Computed values

With r2SCAN+rVV10, we obtain for AsN2Se2 (space group C2/m) a Se 4p PDOS per atom integrated over occupied states of 4.2 and an occupied Se 4p band center relative to the Fermi level of -2.55 eV.
With r²SCAN, we obtain for SrFeHf₂N₄ (space group Cmcm, No. 63) a V/N of 12.8 A^3/atom.
Calculations on NaSr₂UF₈ (space group I4/mmm, No. 139) with r2SCAN+U yield a DOS effective mass md* of the conduction band of 0.33 m0, an effective density of states in the conduction band at room temperature of 4.8e+18 per cm³, a splitting between the lowest CB and the next like-spin CB of 0.66 eV, an exchange splitting between the conduction band minima of the two spin channels of 0.11 eV, a m*_DOS,h of 48 m0 and an effective valence band density of states (300 K) of 8.4e+21 per cm³.
Calculations on Rb₂HgO₂ (space group I4/mmm, No. 139) with r²SCAN yield an average electron effective mass of 1.10 m0.